DFT results

## Ga6Te3Se2S, sheet
r2SCAN+rVV10 results
remark: doubtful: it includes the strain energy of another functional's geometry
mixing energy relative to isostructural Ga2TeSe and Ga2TeS sheets: -1.511 meV per atom